Computed values

Formula & Space group & System & Theory & Remark & Result \\
\hline
Cd2Hg3Se3Te2 & Cm, #8 & point defect P_Se (site 3 of 3), 1 in every 9 substituted & PBEsol+D3(BJ) & doubtful: it includes the strain energy of another functional's geometry & ΔE_sub 1.3 eV \\
Co2FeSi & Fm-3m & Ge substituting for Si, 1 in 8 & PBEsol & - & ΔE_sub 0.9 eV \\
CoPdNi3 & Cm & - & r²SCAN & - & mean atomic volume 12 Å^3/atom \\
CaSi2O5 & P-1 & In substituting for Si (site 5 of 5), 1 in 8 & r2SCAN+D3(BJ) & - & ΔE_sub 7.1 eV \\
CuNi2TeO6 & R3 & - & r²SCAN & doubtful: the cell's symmetry or starting geometry may have kept it from a lower structure & spin polarization near E_F -93.62 % \\
CuGeO3 (copper metagermanate) & C2/m, #12 & - & MACE-MPA-0+D3(BJ) (machine-learned potential) & not the ground state & Voigt–Reuss–Hill shear modulus 27.68 GPa; aggregate Young's modulus Y (VRH) 68.40 GPa; Hill-averaged Poisson ratio 0.236 \\
Ti4CP2N(11-20) surface & P-3m1, #164 & 4.7 Å slab & HSEsol & - & E_vac − E_F 4.1 eV \\
BaSrPd2P2(11-20) surface & P-3m1, #164 & 8.3 Å slab & HISS & doubtful & calculated min. direct gap 0.425 eV \\